Computed values

At the ωB97M-V//ωB97X-D3(BJ) level, gaseous GaMeF (name: fluoro(methyl)gallium) shows an rms radius of the anion orbital holding the extra electron after geometry relaxation of 2.1 Å.
At the ωB97M-V//ωB97X-D3(BJ) level, gaseous IrCl(CO)2 (name: dicarbonylchloroiridium) shows an rms radius of the anion orbital holding the extra electron after geometry relaxation of 1.9 Å.
According to ωB97M-V//ωB97X-D3(BJ), gaseous BMe(OtBu) (name: (tert-butoxo)(methyl)boron) has an rms radius of the anion orbital holding the extra electron after geometry relaxation of 2.1 Å.
According to ωB97M-V//ωB97X-D3(BJ), gaseous InMe2(StBu) (name: (tert-butanethiolato)dimethylindium) has an rms radius of the anion orbital holding the extra electron after geometry relaxation of 2.3 Å.
At the ωB97M-V//ωB97X-D3(BJ) level, gaseous Mo(PF3)3 (name: tris(trifluorophosphine)molybdenum) shows an rms radius of the anion orbital holding the extra electron after geometry relaxation of 2.0 Å.
According to ωB97M-V//ωB97X-D3(BJ), gaseous AlMe(NMe2)2 (name: bis(dimethylamido)(methyl)aluminium) (remark: the ion is at best metastable) has an rms radius of the anion orbital holding the extra electron after geometry relaxation of 2.6 Å.
According to ωB97M-V//ωB97X-D3(BJ), gaseous YCl3(NCMe) (name: (acetonitrile)trichloroyttrium) has an rms radius of the anion orbital holding the extra electron after geometry relaxation of 1.8 Å.
At the ωB97M-V//ωB97X-D3(BJ) level, gaseous BCl2(PH3) (name: dichloro(phosphine)boron) shows an rms radius of the anion orbital holding the extra electron after geometry relaxation of 1.9 Å.
At the ωB97M-V//ωB97X-D3(BJ) level, gaseous GaHFCl (name: chlorofluorohydridogallium) shows an rms radius of the anion orbital holding the extra electron after geometry relaxation of 1.9 Å.